LDA predicts that ordered Sn0.25Si0.75 (Fmm2) (biaxial ε∥ = +1%, (001) plane) has an atomic volume of 24.6 Å3/atom.
PBEsol gives zinc-blende cadmium(II) telluride a G_VRH of 14.07 GPa, a Hill Young's modulus EH of 37.96 GPa, a C11 of 53.23 GPa, a C12 of 36.19 GPa and a C44 of 19.70 GPa. As measured, it has a shear modulus of 14.2 GPa, a Young's modulus of 38.4 GPa, a C11 of 53.3 GPa (zinc blende), a C12 of 38.4 GPa (zincblende, 77 K) and a C44 of 19.9 GPa (cubic, single crystal).
PBEsol gives T2-Al2C2Mg (P-3m1) (biaxial ε∥ = +0.8%, (11-20) plane) a G_VRH of 90.49 GPa, a Hill Young's modulus EH of 220.8 GPa, an E(ε) − E(0) of 1.264 meV atom⁻¹, an average in-plane stress (tensile positive) of 2.370 GPa and a νH of 0.220.
PBE predicts that perovskite KVF3 (Pm-3m) (remark: not the ground state) has a total magnetic moment per atom of 0.60 μB/atom.
HSE06 predicts that cubic zinc monoselenide has a calculated smallest direct gap of 2.523 eV. Experimentally, ZnSe (F-43m) has a band gap of 2.8 eV (cubic).
PBEsol predicts that AsB4N3 (P-43m) has a polycrystalline P-wave velocity of 11.62 km/s, a transverse sound velocity vt of the polycrystalline aggregate of 7.393 km/s and a θD^el of 1226 K.
GFN1-xTB (tight binding) predicts that alpha-elemental tin (biaxial ε∥ = +0.5%, (001) plane) has a lowest zone-centre optic mode frequency (negative when imaginary) of 211.8 cm-1.
PBE predicts that NaCl-type sodium bromide has an incompressibility of 19 GPa. Measurements on it find a bulk modulus of 19.9 GPa (NaCl structure, 298 K, adiabatic).
LDA (VWN) predicts that NWZr (P3m1) has a calculated VBM–CBM gap of 0.00 eV.
PBEsol predicts that AsCoZr (F-43m) has a heat of formation of -0.94 eV atom⁻¹.
PBEsol gives MgPt (P-6m2) a θD^el of 257.2 K.
HSE06@PBE gives 2H-carborundum (P6_3mc) (biaxial ε∥ = +1.5%, (10-10) plane) a calculated smallest direct gap of 5.009 eV. Experiment gives unstrained SiC (3C, F-43m) a smallest direct gap of 5.8 eV (X5v-X1c critical point transition, assigned with band calculation, reflectivity).